Calculations on a recoiling O atom in Al2O3 (corundum structure, bonded to 4 Al, 190-atom cell at 0 K, kicked along [-0.57 1 -0.43 -0.25], 48° from pointing at a bonded neighbour, on a line that passes 1.1 Å from the O atom 4.5 Å ahead, one trajectory after a recoil of 32.6 eV) with PBEsol on r²SCAN geometries (remark: not checked against measurements) yield an excess potential energy ΔE_pot over the pristine lattice at the trajectory's highest-energy snapshot of 22.94 eV.
With r²SCAN molecular dynamics, we obtain for the carbon recoil atom in SiC [P6_3mc] (single 22.6 eV recoil event, 4H structure, one of the nonequivalent lattice sites, 4-fold coordinated by Si, 192-atom simulation cell, T = 0 K, initial velocity along [-0.03 -0.97 1 0.8] at 57° to a nearest-neighbor direction, aimed 1.6 Å wide of the Si atom 4.1 Å ahead) a ΔE_pot at 272.11 fs (relative to the pristine crystal) of 15.32 eV and a ΔE_pot at 407.2 fs (relative to the pristine crystal) of 13.94 eV.